Calculated properties

hexagonal AlZn₇ (P-6m2), V(Al)× defect, supercell of 48 atoms, under zinc-rich conditions by r2SCAN+D3(BJ)-ATM -> formation energy 0.5 eV
tetragonal Au₅MgSr (I-4m2) by PBEsol -> formation energy -0.5 eV per atom
cubic In₂Ir(110) (Fm-3m), 11.2 Å thick film by optB88-vdW -> work function 4.6 eV
rhombohedral Ag₂BiCl₆Li (R3), Li(Ag)× defect (site 1 of 2), 30-atom supercell by PBEsol -> mean outward shift of the defect site's first shell of neighbours -0.104 Å, largest shift of a host atom 0.142 Å
La3Ti2N6 (I4/mmm), (101) surface, 11.6 Å film by HSE06 (remark: doubtful: it includes the strain energy of another functional's geometry) -> surface energy 1.2 J/m²
anti-CdCl2-type yttrium hypocarbide(11-20), 10.7 Å thick film by WC (remark: doubtful: it includes the strain energy of another functional's geometry) -> surface energy 1.4 J/m²
trigonal Ba₃Fe₂O₉Zr (P-3m1) by PBEsol -> elastic constant C44 84.48 GPa, Poisson's ratio (Hill average) 0.256
orthorhombic CoTa(010) (Cmcm), 8.3 Å thick film by r²SCAN -> mean distance to the nearest neighbour 2.454 Å, distance between the film's outermost nuclei 7.192 Å, shortest distance between two atoms 2.334 Å
monoclinic S₃SeW₂ (Pc), two-dimensional crystal, 2-layer slab by HSE06+D3 (remark: doubtful) -> electron affinity 3.3 eV
orthorhombic Cu₂NiSc₃(010) (Cmmm), 13.4 Å thick film by r²SCAN -> surface energy 1.4 J/m²
monoclinic MgSe₂Zn (Pm) by r²SCAN -> electron effective mass 0.17 electron masses
LiNbO3-type zinc metagermanate, Ag(Zn) defect, 1 out of 14 by r²SCAN -> net spin moment of the cell 1 μB, largest spin moment on one atom 0.439 μB
La3PAs2 (Immm) by BEEF-vdW (remark: doubtful: it includes the strain energy of another functional's geometry) -> formation energy -1.6 eV per atom
rhombohedral CdMg₄Te₅ (R3m), V(Te)× defect (site 2 of 5), 30 atoms per supercell, pure elements as reference by PET-MAD-S 1.6 (machine-learned potential) -> formation energy 4.4 eV
NaCu2H2Se2O10 (C2/m), neutral Cu vacancy, 34-atom cell, from the pure elements by r²SCAN -> formation energy 4.7 eV
Sr4MgIn3 (R-3m) by mBEEF -> density of states within about 0.4 eV of the Fermi level 0.596 states/eV per atom